{"compound": "polar orthorhombic HfO2 whose cation sites are 6.25% Al and 3.12% Ti, with 1.56% of the O sites vacant to compensate", "system": "fully relaxed, single Hf29Al2TiO63 SQS", "method": "LDA", "remark": "not checked against measurements", "calculated energy gap (counting any defect levels) [eV]": 3.31}
{"compound": "B- and P-doped silica glass with B:P:Si = 3:2:14 (simulated as Si28B6P4O75)", "system": "reaction B-O + NH3 → B-NH2 + H-O of one molecule with one B-O bond, post-reaction structure for one representative 1.35 Å bond, target B linked to 3 O, leaving-group O linked to 1 B and 1 Si at 149° to that bond", "method": "r2SCAN+rVV10", "remark": "the glass is a bond-switching model", "distance between the attacked B and the leaving O [angstrom]": 2.20, "distance from the molecule-derived N to the attacked B site [angstrom]": 1.41, "d(N_molecule–H_transferred) [angstrom]": 3.48, "leaving O–transferred H separation [angstrom]": 0.98}
{"compound": "interstitial B at the (112)[1-10] symmetric tilt grain boundary in C11b MoSi2", "system": "solute coverage 1.22 atoms/nm²", "method": "PBEsol + Landauer transport", "remark": "the same calculation in r2SCAN missed its lab check on pure metals' clean boundaries; may not be converged; sensitive to the cell, as the crystal has few channels", "RA_doped − RA_clean [fΩ m²]": -1, "RA [fΩ m²]": 12.7, "average probability of electron reflection [%]": 64.7, "Landauer G/A [×10¹⁵ S/m²]": 0.05090}
{"compound": "the reaction CCHCHCO* → CHCHC* + CO* on Ni(111)", "method": "r2SCAN+rVV10//rev-vdW-DF2", "remark": "the same calculation in rev-vdW-DF2 missed its lab check", "intrinsic activation energy of the surface step, from the adsorbed reactant [eV]": 0.46}
{"compound": "tetragonal (P42/nmc) HfO2 with Y on 6.25% of the cation sites and compensating vacancies on 1.56% of the O sites", "system": "clamped to the polar phase's (111) plane at -1% biaxial strain, in its own lowest orientation, one quasi-random Hf30Y2O63 cell", "method": "r²SCAN", "remark": "not checked against measurements; the tetragonal cell is distorted, and is tetragonal only on average", "shortest pseudocubic lattice parameter [angstrom]": 5.088, "median of the three pseudocubic lattice parameters [angstrom]": 5.093, "longest pseudocubic axis [angstrom]": 5.159}
{"compound": "gas-phase dissociation InMe(nPr) → In(nPr) + CH3", "method": "r2SCAN-D4//ωB97X-D3(BJ)", "remark": "not checked against measurements", "bond dissociation energy (BDE) at 0 K [eV]": 1.15}
{"compound": "3C-SiC", "space_group": "F-43m", "system": "vacancy of C next to interstitial H, 3C polytype, charge 0, spin 1/2, about C2v symmetry, nucleus: Si with 4 C at 1.89 Å, 3.01 Å from the atom with the most spin, mean of 2 alike", "method": "HSE06", "remark": "the isotropic part lacks core polarization", "²⁹Si HFC Axx (principal value of smallest magnitude) [MHz]": -18.9, "²⁹Si A-tensor principal component of second-largest magnitude [MHz]": -19.6, "²⁹Si principal hyperfine coupling constant of largest magnitude [MHz]": -25.8}
{"compound": "disordered RuO2 layer on Ru(0001), with 3.8 OH per nm² (a model of ruthenium's native oxide)", "system": "reaction Ru(tmm)(CO)3 → Ru(tmm)(CO)2* + CO (Ru(tmm)(CO)3 = tricarbonyl(trimethylenemethane)ruthenium) at a full inhibitor layer of acetic acid (bound by AcOH + OH* → C2H3O2* + H2O; 3.8 per nm²), less one molecule per cell,, 1.57 nm² cell, gas at 10 Pa", "method": "transition-state theory on rev-vdW-DF2//r2SCAN+rVV10", "remark": "not checked against measurements; from a constrained structure, not a true saddle; its electronic state is in doubt; one patch of a glass that a learned potential made; the reference layer relaxed to a lower form; the true top may be higher; with estimated vibrations", "log10 of the net rate per site in s⁻¹ at 150 °C, ignoring competing reactions": -12.7, "log10 of the net rate per site in s⁻¹ at 250 °C, ignoring competing reactions": -10.5, "log10 of the net rate per site in s⁻¹ at 350 °C, ignoring competing reactions": -9.0}
{"compound": "CH3C(CH2)CH2 + O → CH3C(CH)CH2 + OH reaction with all species adsorbed on Mo(321)", "method": "rev-vdW-DF2", "C-H separation at the saddle point for the dissociating bond [angstrom]": 1.50, "dTS(H-O), forming bond [angstrom]": 1.18, "abs(ν_imag) at the TS, rigid slab [cm⁻¹]": 1221, "net charge on the adsorbate at the saddle point (Bader partitioning) [e]": -1.89, "ZPE difference between transition state and initial state [eV]": -0.19}
{"compound": "amorphous InGaZnO4 of low density (5.53 g/cm³)", "system": "O atom (bonded to 2 Ga and 1 Zn; 3.34 Å from the defect) at an O vacancy holding two H (charge +2; as one H on metal and a hydroxyl; the missing O was bonded to 1 Ga and 2 Zn; nearest metals Ga at 2.1 Å, Zn at 2.2 Å, Zn at 2.5 Å, Zn at 3.3 Å and Ga at 3.9 Å)", "method": "r²SCAN", "remark": "such values missed their lab check; a learned potential made the glass", "¹⁷O NMR quadrupolar coupling parameter C_Q [MHz]": 4.50, "quadrupole asymmetry parameter η": 0.49}
{"compound": "gas-phase reaction Te(tBu)2 → Te(tBu) + tBu", "method": "a collision-limit estimate on r2SCAN-D4//PBE0-D3(BJ)", "remark": "not checked against measurements; spin-orbit coupling is treated only roughly", "common logarithm of an upper bound on the high-pressure-limit rate constant in s⁻¹ at 200 °C": 2.3, "common logarithm of an upper bound on the high-pressure-limit rate constant in s⁻¹ at 300 °C": 5.4, "common logarithm of an upper bound on the high-pressure-limit rate constant in s⁻¹ at 400 °C": 7.6}
{"compound": "gas-phase reaction Hf(NEt2)(OMe)3 → Hf(OMe)3 + NEt2", "method": "CCSD(T)//PBE0-D3(BJ)", "remark": "not checked against measurements", "enthalpy of bond dissociation at 298 K [kJ mol⁻¹]": 378.4}
{"compound": "an isolated pair of neutral C and Cr atoms", "system": "lowest electronic state found, relative to the separate atoms", "method": "scalar-relativistic LDA", "remark": "not checked against measurements", "pair interaction energy at an interatomic distance of 1.4 Å [eV]": -4.223}
{"compound": "*CH3CH(CH3)NC(CH3)NC(CH2)CH3 → *CH3CH(CH3)NC(CH3)NC(CH2)CH2 + *H over Cu(111)", "method": "r2SCAN+rVV10//rev-vdW-DF2", "remark": "the same calculation in rev-vdW-DF2 missed its lab check", "intrinsic activation energy of the surface step, from the adsorbed reactant [eV]": 1.03}
{"compound": "baddeleyite-type HfO2", "system": "Ta_i center, charge +2, spin 1/2, about C1 symmetry, nucleus: Hf with 7 O at 2.11 to 2.24 Å and 1 Ta at 2.76 Å, 2.76 Å from the atom with the most spin", "method": "r2SCAN on HSE06 geometries", "net spin within the atom's Voronoi cell [electrons]": 0.172}
{"compound": "beta-Ga2O3", "system": "Ga_i center, charge +2, spin 1/2, about Cs symmetry, nucleus: O with 3 Ga at 1.85 to 1.98 Å, 2.94 Å from the atom with the most spin, mean of 2 alike", "method": "PBEsol on HSE06 geometries", "remark": "this charge is never the stable one", "isotropic hyperfine parameter a for ¹⁷O [MHz]": -81.0, "anisotropic ¹⁷O hyperfine coupling constant b (A∥ = a + 2b) [MHz]": -11.0, "CQ(¹⁷O) [MHz]": 5.73, "net spin within the atom's Voronoi cell [electrons]": 0.078}
{"compound": "zinc-blende SiGe", "space_group": "F-43m", "system": "P on Si's site next to a vacancy of Si, an ordered alloy, charge 0, spin 1/2, about C1 symmetry, nucleus: Si with 4 Ge at 2.40 to 2.49 Å, 5.81 Å from the atom with the most spin", "method": "PBEsol on HSE06 geometries", "remark": "the ground state is unsure; the isotropic part lacks core polarization", "isotropic ²⁹Si hyperfine parameter A_iso [MHz]": -20.2, "silicon-29 dipolar hyperfine coupling constant (A∥ − A_iso)/2 [MHz]": -4.45}
{"compound": "c-Si", "system": "Au_Si center, 1×10²⁰ cm⁻³ of defects in the +1 charge state, neglecting phonon-carrier scattering", "method": "r2SCAN + T-matrix and Boltzmann transport", "remark": "this method missed its lab check on dopants that give free carriers; rough, as its electronic state depends on the k-points; rough, as an atom is too loosely held to be harmonic; sensitive to a small gap between the defect's levels", "average phonon-defect scattering rate at 1 THz due to the mass difference only [ns⁻¹]": 1.3, "average phonon-defect scattering rate at 1.5 THz due to the mass difference only [ns⁻¹]": 12, "average phonon-defect scattering rate at 2 THz due to the mass difference only [ns⁻¹]": 140, "average phonon-defect scattering rate at 3 THz due to the mass difference only [ns⁻¹]": 150, "average phonon-defect scattering rate at 4 THz due to the mass difference only [ns⁻¹]": 76, "average phonon-defect scattering rate at 6 THz due to the mass difference only [ns⁻¹]": 74}
{"compound": "perfect crystal of fcc Ir", "system": "pulled normal to (113) at 0 K with the lateral lattice held and no shear, in its smallest cell, which allows no slip", "method": "r²SCAN", "mean lateral stress (at the highest normal stress, tension positive) [GPa]": 26.3}
{"compound": "InP (F-43m) with Mg replacing 3.7% of the In atoms (7.3×10²⁰ cm⁻³)", "system": "neutral impurity centers of point symmetry -43m, periodically repeated, lattice vectors from the r2SCAN+rVV10 pristine crystal", "method": "r²SCAN", "remark": "not checked against measurements", "average Mg nearest-neighbor distance [angstrom]": 2.513, "Mg off-center displacement [angstrom]": 0.00, "⟨dNN⟩ of the replaced atom in the pure host [angstrom]": 2.549}
{"compound": "gaseous Si(O)Me2", "system": "name: dimethyloxosilicon", "method": "ωB97M-V without VV10//ωB97X-D3(BJ)", "electric dipole moment [D]": 4.85}
{"compound": "solid-to-gas transition 2 PbBr2 → Pb2Br4", "system": "chain structure, space group Pnma, 4 formula units per primitive cell", "method": "r2SCAN+rVV10//rev-vdW-DF2", "remark": "the same calculation in rev-vdW-DF2 missed its lab check on differences between like compounds", "sublimation energy at 0 K without ZPE [kJ mol⁻¹]": 236.7, "enthalpy of sublimation at 298 K [kJ mol⁻¹]": 231.8}
{"compound": "gas-phase dissociative ionization e⁻ + TiCl4(NCMe) → TiCl4 + MeCN⁺ + 2 e⁻", "system": "NCMe: acetonitrile", "method": "B2GP-PLYP-D3(BJ)//ωB97X-D3(BJ)", "remark": "not checked against measurements", "0 K thermochemical limit for the reaction [eV]": 12.48}
{"compound": "the gas-phase dissociative ionization e⁻ + SiH3(NSi2H6) → SiH3⁺ + NSi2H6 + 2 e⁻", "method": "r2SCAN-D4//ωB97X-D3(BJ)", "remark": "not checked against measurements", "0 K thermochemical limit for the reaction [eV]": 12.63}